First-principles data

With PBEsol on rescaled r2SCAN geometries, we obtain for the Ta_Cu + N_i defect complex in Cu in Fm3̄m, cubic (cell with 108 lattice sites, defect–defect distance 1.90 Å, 4 bridging host atoms, N 5-fold coordinated to Cu) (remark: not checked against measurements) a pair binding energy (positive when binding is favorable) of 1.289 eV.
With RPBE on rescaled r2SCAN geometries, we obtain for the Cu_Al–Ti_Al defect pair in Al in Fm3̄m, cubic (separated by 4.85 Å, their lattice sites by 4.88 Å, 2 host atoms adjacent to both, 108-site supercell) (remark: the same calculation in r2SCAN missed its lab check on indium's pairs in Cu and Ag; takes r2SCAN's k-mesh correction, which is too large for this functional; may not be converged with the k-mesh) a pair binding energy (positive when binding is favorable) of 0.070 eV.